According to the study of a defect (r2SCAN, against HSE06's band edges), Cu at an interstitial site (Cu_i) in N6 Ta3 Y1 [P2_1/m] has a ΔH_f of the defect at E_F = E_VBM + E_g/2 in its most favorable growth limit of 1.55 eV and a ΔE_f of the interstitial (E_F at mid-gap, μ of the pure element) of 1.55 eV.

According to the study of a defect (r2SCAN, against HSE06's band edges, with one trapped carrier's self-interaction removed), Na at an interstitial site (Na_i) in magnesium zirconate [R-3] has a ΔH_f of the defect at E_F = E_VBM + E_g/2 in its most favorable growth limit of -0.04 eV and an interstitial incorporation energy of sodium from its elemental phase, with the Fermi level at the centre of the band gap of -0.14 eV.

At the the study of a defect (r2SCAN, against HSE06's band edges) level, interstitial Fe in Sr3MoO6 [R-3] shows a ΔH_f of the defect at E_F = E_VBM + E_g/2 in its most favorable growth limit of -0.47 eV and a ΔE_f of the interstitial (E_F at mid-gap, μ of the pure element) of -0.47 eV.

According to the study of a defect (r2SCAN, against HSE06's band edges), Fe incorporated on the Si sublattice (FeSi) in 24R-silicon carbide [R3m] has a ΔH_f of the defect at E_F = E_VBM + E_g/2 in its most favorable growth limit of 3.39 eV.

According to the study of a defect (r2SCAN, against HSE06's band edges), Cu at an interstitial site (Cu_i) in langasite-type STGS has a ΔH_f of the defect at E_F = E_VBM + E_g/2 in its most favorable growth limit of 2.00 eV and an interstitial incorporation energy of copper from its elemental phase, with the Fermi level at the centre of the band gap of 2.00 eV.

According to the study of a defect (r2SCAN+rVV10, against HSE06's band edges), Co at an interstitial site (Co_i) in Cu2 Se2 Sn1 Te2 Zn1 [C2] has a ΔH_f of the defect at E_F = E_VBM + E_g/2 in its most favorable growth limit of 1.76 eV and a ΔE_f of the interstitial (E_F at mid-gap, μ of the pure element) of 1.55 eV.

At the the study of a defect (r2SCAN, against HSE06's band edges) level, Cr incorporated on the Ga sublattice (CrGa) in gallium niobate [C2/m] shows a ΔH_f of the defect at E_F = E_VBM + E_g/2 in its most favorable growth limit of -0.05 eV.

At the the study of a defect (r2SCAN, against HSE06's band edges, with one trapped carrier's self-interaction removed) level, In incorporated on the Mg sublattice (InMg) in rock-salt magnesium selenide [Fm-3m] shows a ΔH_f of the defect at E_F = E_VBM + E_g/2 in its most favorable growth limit of 0.38 eV.

At the the study of a defect (r2SCAN+rVV10, against HSE06's band edges) level, P incorporated on the Te sublattice (PTe) in Bi1 Sb7 Te12 [C2/m] shows a ΔH_f of the defect at E_F = E_VBM + E_g/2 in its most favorable growth limit of 0.39 eV.

According to the study of a defect (r2SCAN+rVV10, against HSE06's band edges), Cu on Sr's site in Sr5Sb2O2 [Ima2] has a ΔH_f of the defect at E_F = E_VBM + E_g/2 in its most favorable growth limit of 1.35 eV and a ΔH_f of the defect at E_F = E_VBM + E_g/2 on its energetically preferred site, in its most favorable growth limit of 1.30 eV.

At the the study of a defect (r2SCAN+rVV10, against HSE06's band edges) level, B on C's site in rhombohedral Al4C3 [R-3m] shows a ΔH_f of the defect at E_F = E_VBM + E_g/2 in its most favorable growth limit of 0.10 eV.

According to the study of a defect (r2SCAN, against HSE06's band edges, with one trapped carrier's self-interaction removed), Na incorporated on the Sr sublattice (NaSr) in N6 Si2 Sr5 [P2_12_12_1] has a ΔH_f of the defect at E_F = E_VBM + E_g/2 in its most favorable growth limit of 0.84 eV.

At the the study of a defect (r2SCAN, against HSE06's band edges, with one trapped carrier's self-interaction removed) level, Cu incorporated on the Mg sublattice (CuMg) in Mg1 Se4 Zn3 [I-42m] shows a ΔH_f of the defect at E_F = E_VBM + E_g/2 in its most favorable growth limit of 0.22 eV.

According to the study of a defect (r2SCAN, against HSE06's band edges), Ga at an interstitial site (Ga_i) in Ir3 Si5 [P2_1/c] has a ΔH_f of the defect at E_F = E_VBM + E_g/2 in its most favorable growth limit of 1.65 eV and a ΔE_f of the interstitial (E_F at mid-gap, μ of the pure element) of 1.65 eV.

According to the study of a defect (r2SCAN, against HSE06's band edges), vanadium incorporated on the Ti sublattice in cubic STO has a ΔH_f of the defect at E_F = E_VBM + E_g/2 in its most favorable growth limit of -0.49 eV.

According to the study of a defect (r2SCAN+rVV10, against HSE06's band edges, with one trapped carrier's self-interaction removed), Ag incorporated on the Mg sublattice (AgMg) in Mg1 Te5 Zn4 [P3m1] has a ΔH_f of the defect at E_F = E_VBM + E_g/2 in its most favorable growth limit of -0.02 eV.

At the the study of a defect (r2SCAN, against HSE06's band edges) level, Ni at an interstitial site (Ni_i) in Ge3 Si1 [P-4m2] shows a ΔH_f of the defect at E_F = E_VBM + E_g/2 in its most favorable growth limit of 2.23 eV and a ΔE_f of the interstitial (E_F at mid-gap, μ of the pure element) of 1.17 eV.

At the the study of a defect (r2SCAN, against HSE06's band edges) level, Co incorporated on the vanadium sublattice (Co_V) in tetragonal lanthanum vanadate [I4_1/amd] shows a ΔH_f of the defect at E_F = E_VBM + E_g/2 in its most favorable growth limit of 1.44 eV.

At the the study of a defect (r2SCAN, against HSE06's band edges) level, H at an interstitial site (H_i) in Ca1 Mg5 P4 [P-3m1] shows a ΔH_f of the defect at E_F = E_VBM + E_g/2 in its most favorable growth limit of 1.62 eV.

At the the study of a defect (r2SCAN, against HSE06's band edges) level, a N self-interstitial (N_i) in anosovite-type tantalum(V) nitride shows a ΔH_f of the defect at E_F = E_VBM + E_g/2 in its most favorable growth limit of 3.07 eV and a ΔE_f of the interstitial (E_F at mid-gap, μ of the pure element) of 2.05 eV.

According to the study of a defect (r2SCAN, against HSE06's band edges), Cl at an interstitial site (Cl_i) in Al1 In1 P2 [P-4m2] has a ΔH_f of the defect at E_F = E_VBM + E_g/2 in its most favorable growth limit of 3.34 eV and a ΔE_f of the interstitial (E_F at mid-gap, μ of the pure element) of 1.46 eV.

According to the study of a defect (r2SCAN+rVV10, against HSE06's band edges), Bi incorporated on the Te sublattice (BiTe) in Mg1 Te2 Zn1 [P-4m2] has a ΔH_f of the defect at E_F = E_VBM + E_g/2 in its most favorable growth limit of 1.22 eV.

According to the study of a defect (r2SCAN+rVV10, against HSE06's band edges), H at an interstitial site (H_i) in Os1 Pt1 Sb6 [C2/m] has a ΔH_f of the defect at E_F = E_VBM + E_g/2 in its most favorable growth limit of 0.87 eV.

At the the study of a defect (r2SCAN, against HSE06's band edges, with one trapped carrier's self-interaction removed) level, Na at an interstitial site (Na_i) in Ge3 O8 Si1 [P3_221] shows a ΔH_f of the defect at E_F = E_VBM + E_g/2 in its most favorable growth limit of -0.34 eV and a ΔE_f of the interstitial (E_F at mid-gap, μ of the pure element) of -2.33 eV.